Simulation summary

Y2O3 (Ia-3), bixbyite-type structure, in tension along [100], other stresses relaxed; HSE06 on r2SCAN geometries (remark: past the first instability in r2SCAN; on a coarse k-mesh that may miss the band edges); energy gap E_g at the strain of maximum r2SCAN stress: 3.80 eV
SiO₂ (P3₁21, #152), brittle cleavage parallel to the (101̄0) crystallographic plane, α-quartz, cut through a 0.61 Å interplanar gap, terminations Si and O; DFT-r2SCAN (remark: on a k-mesh that may miss the band edges); calculated band gap at a rigid opening of 1.05 Å: 0.83 eV; calculated band gap at a rigid opening of 1.4 Å: 0.84 eV; calculated band gap at a rigid opening of 1.9 Å: 0.00 eV; calculated band gap at a rigid opening of 2.6 Å: 0.28 eV; calculated band gap at a rigid opening of 3.6 Å: 0.03 eV
ZnS (P6₃mc, #186), brittle cleavage parallel to the (101̄0) crystallographic plane, B4 structure, cut through a 2.20 Å interplanar gap, each side ending in Zn and S atoms; DFT-r2SCAN (remark: on a k-mesh that may miss the band edges); calculated band gap at a rigid opening of 1.4 Å: 2.10 eV; calculated band gap at a rigid opening of 1.9 Å: 1.94 eV; calculated band gap at a rigid opening of 2.6 Å: 1.85 eV; calculated band gap at a rigid opening of 3.6 Å: 1.84 eV
Ga₂O₃ (C2/m, #12), brittle cleavage parallel to the (010) crystallographic plane, β-Ga2O3 structure, setting b < c < a, β = 104°, interplanar spacing at the cut 1.52 Å, symmetric Ga+O termination; DFT-r2SCAN (remark: on a k-mesh that may miss the band edges); calculated band gap at a rigid opening of 0.15 Å: 2.69 eV; calculated band gap at a rigid opening of 0.3 Å: 2.37 eV; calculated band gap at a rigid opening of 0.45 Å: 2.06 eV; calculated band gap at a rigid opening of 0.6 Å: 1.75 eV; calculated band gap at a rigid opening of 0.8 Å: 1.37 eV; calculated band gap at a rigid opening of 1.05 Å: 0.96 eV
CdSe (P6₃mc, #186), brittle cleavage parallel to the (101̄0) crystallographic plane, B4 structure, cut through a 2.50 Å interplanar gap, each side ending in Cd and Se atoms; DFT-r2SCAN (remark: on a k-mesh that may miss the band edges); calculated band gap at a rigid opening of 0.15 Å: 1.06 eV; calculated band gap at a rigid opening of 0.3 Å: 1.04 eV; calculated band gap at a rigid opening of 0.45 Å: 1.01 eV; calculated band gap at a rigid opening of 0.51 Å: 0.99 eV; calculated band gap at a rigid opening of 0.6 Å: 0.97 eV; calculated band gap at a rigid opening of 0.8 Å: 0.93 eV